Calculated properties

With r2SCAN+rVV10, we obtain for wurtzite GaN with 8.33% Ca and 8.33% Ge on the cation sublattice (relaxed lattice parameters and positions (zero stress), one Ga40Ca4Ge4N48 SQS, no configurational averaging) a density ρ of 5.767 g cm⁻³, an effective polar phonon frequency perpendicular to the c axis of 530 cm⁻¹ and an effective polar phonon frequency along the c axis of 508 cm⁻¹. With rev-vdW-DF2, we obtain for solid Ti2(OiPr)4Cl4 (P21/c molecular crystal with 2 formula units in the primitive unit cell) a density ρ of 1.471 g cm⁻³, a unit cell dimension along the unique axis of 7.888 angstrom and a frequency of the lowest optical mode at the Γ point of 24 cm⁻¹. Calculations on solid Al2(C2H6NO)2(Et)4 (C2H6NO has SMILES NCC[O-]) (P21/c molecular crystal with 2 formula units in the primitive unit cell) with rev-vdW-DF2 yield a density ρ of 1.166 g cm⁻³, a unit cell dimension along the unique axis of 9.836 angstrom and a frequency of the lowest optical mode at the Γ point of 40 cm⁻¹. Calculations on Mg-substituted m-phase HfO2 (P21/c) with a Mg cation fraction of 6.25% and a compensating O-vacancy fraction of 3.12% (epitaxially strained to the (111) plane of the polar phase at +2% biaxial strain, in its own lowest-energy orientation, single Hf30Mg2O62 SQS) with r2SCAN+rVV10 yield a density ρ of 9.995 g cm⁻³ and an ω_eff of the polar phonons of 332 cm⁻¹. With r2SCAN+rVV10, we obtain for La-doped wurtzite Al0.75Sc0.25N with La on 16.7% of cation sites ((0001) film, +3% biaxial strain, one Al28Sc12La8N48 SQS) a density ρ of 4.082 g cm⁻³, an effective polar phonon frequency perpendicular to the c axis of 458 cm⁻¹ and an effective polar phonon frequency along the c axis of 397 cm⁻¹. With r2SCAN+rVV10, we obtain for monoclinic (P21/c) Hf0.5Zr0.5O2 with Mg on 3.12% of the cation sites and compensating vacancies on 1.56% of the O sites (clamped to the polar phase's (111) plane at -1% biaxial strain, in its own lowest orientation, one quasi-random Zr16Hf15MgO63 cell) (remark: the monoclinic phase is strongly distorted) a density ρ of 7.712 g cm⁻³ and an ω_eff of the polar phonons of 294 cm⁻¹. With rev-vdW-DF2, we obtain for solid Mn(CO)5I (molecular crystal, space group Cmcm, 2 formula units per primitive cell) a density ρ of 2.498 g cm⁻³, a length of the shortest crystallographic axis of 7.483 angstrom, a length of the second-longest crystallographic axis of 10.603 angstrom, a longest cell axis length of 10.789 angstrom and a frequency of the lowest optical mode at the Γ point of 15 cm⁻¹. Calculations on w-AlN:In with In at 16.7% of cation sites, filling adjacent (0001) cation layers successively (fully relaxed Al40In8N48 supercell) with r2SCAN+rVV10 yield a density ρ of 4.141 g cm⁻³, an effective polar phonon frequency perpendicular to the c axis of 619 cm⁻¹ and an effective polar phonon frequency along the c axis of 604 cm⁻¹. With rev-vdW-DF2, we obtain for solid Sn(C8H4F13S)4 (C8H4F13S has SMILES FC(F)(F)C(F)(F)C(F)(F)C(F)(F)C(F)(F)C(F)(F)CC[S-]) (C2/c molecular crystal with 2 formula units in the primitive unit cell) a density ρ of 2.199 g cm⁻³ and a unit cell dimension along the unique axis of 5.258 angstrom. Calculations on Y-doped wurtzite AlN with Y on 8.33% of cation sites ((0001) film, +2% biaxial strain, one Al44Y4N48 SQS) with r2SCAN+rVV10 yield a density ρ of 3.430 g cm⁻³, an effective polar phonon frequency perpendicular to the c axis of 606 cm⁻¹ and an effective polar phonon frequency along the c axis of 543 cm⁻¹. With rev-vdW-DF2, we obtain for solid Fe(C7H7O)2 (C7H7O has SMILES CC([O-])=C1C=CC=C1) (P21/c molecular crystal with 4 formula units in the primitive unit cell) a density ρ of 1.640 g cm⁻³, a unit cell dimension along the unique axis of 12.800 angstrom and a frequency of the lowest optical mode at the Γ point of 23 cm⁻¹. Calculations on Ti-doped polar orthorhombic ZrO2 (Pca2₁) with Ti on 6.25% of cation sites ((111) film, -3% biaxial strain, one Zr30Ti2O64 SQS) with r2SCAN+rVV10 yield a density ρ of 6.178 g cm⁻³ and an ω_eff of the polar phonons of 317 cm⁻¹. With rev-vdW-DF2, we obtain for solid Au(CNtBu)(CF3) (CF3 has SMILES F[C-](F)F) (molecular crystal, space group P21/c, 8 formula units per primitive cell, an ordered model of a disordered crystal) (remark: the crystal's structure is less sure, from a coarse mesh) a density ρ of 2.586 g cm⁻³ and a unit cell dimension along the unique axis of 16.755 angstrom. With r2SCAN+rVV10, we obtain for polar o-Hf0.5Zr0.5O2 co-doped on the cation sublattice with La (12.5%) and W (6.25%) (relaxed lattice parameters and positions (zero stress), one Hf13Zr13La4W2O64 SQS, no configurational averaging) a density ρ of 8.059 g cm⁻³ and an ω_eff of the polar phonons of 267 cm⁻¹. Calculations on monoclinic (P21/c) HfO2 with Ga on 12.5% of the cation sites and Nb on 12.5% of the cation sites (stress-free, one quasi-random Hf24Ga4Nb4O64 cell) with r2SCAN+rVV10 yield a density ρ of 9.203 g cm⁻³ and an ω_eff of the polar phonons of 331 cm⁻¹. With r2SCAN+rVV10, we obtain for In-doped wurtzite GaN with In on 8.33% of cation sites ((0001) film, +1% biaxial strain, one Ga44In4N48 SQS) a density ρ of 6.162 g cm⁻³, an effective polar phonon frequency perpendicular to the c axis of 532 cm⁻¹ and an effective polar phonon frequency along the c axis of 513 cm⁻¹.